Calculated properties

r2SCAN+rVV10 gives the band of the bend of OH bonded to Si (mixed with the Si-O stretch of OH bonded to Si; motion of the slab's own bonds; 2 modes per cell) at the reacting site before the step O-H* + HfBr4 → O-HfBr3* + HBr on α-cristobalite SiO2(101) slab bearing 4.9 single silanols (≡Si-OH) per square nanometer of surface (slab model with a cell area of 1.6 nm²) (remark: not checked against measurements) an IR band intensity per simulation cell (electric field along the surface normal) of 2.3 km/mol. rev-vdW-DF2 gives the band of the bend of SiH bonded to four Si (2 modes per cell) at the reacting site after the step SiH4(g) → SiH3* + H* (at an adatom and the nearest rest atom (bare Si and bare Si)) on clean Si(111)-2 × 2 bearing adatoms (slab model with a cell area of 1.5 nm²) (remark: not checked against measurements; the product may have lower forms) an IR band intensity per simulation cell (electric field along the surface normal) of 0.0 km/mol.